DFT results

transition-state theory on r2SCAN+rVV10 (no better than guessing on published processes) run on bare Ru(0001) versus methylated amorphous SiO2 (a model of SiOCH), with 2.8 Si-CH3 and 1.4 OH per nm², initial uptake of tricarbonyl(trimethylenemethane)ruthenium after the inhibitor 2,2,6,6-tetramethyl-3,5-heptanedione (enol) (100 Pa; a layer with a one-molecule gap in each cell wherever it stays), at 10 Pa precursor (remark: this method missed its lab check on sticking probabilities; first steps on ideal surfaces, not a film's selectivity; one patch of a glass that a learned potential made; the limits are for a further step that takes 1 s or no time; the slab may have a lower form; this approach missed its lab check on selectivity; uptake on Ru(0001) is rough; uptake on SiOCH may be too low) finished: lower bound on the uptake rate on Ru(0001) relative to that on SiOCH at 250 °C, as log10 = 9.7, lower bound on the uptake rate on Ru(0001) relative to that on SiOCH at 350 °C, as log10 = 8.9, maximum log10 ratio of uptake rates, Ru(0001) over SiOCH, at 250 °C (upper bound) = 11.1, maximum log10 ratio of uptake rates, Ru(0001) over SiOCH, at 350 °C (upper bound) = 12.2